Calculated properties

With HSEsol, we obtain for TiIrP (F-43m) a net moment of 0.00 μB/atom.
With r2SCAN meta-GGA, we obtain for Y2Pt3Si (P21/c) an energy of formation of -1.27 eV/atom.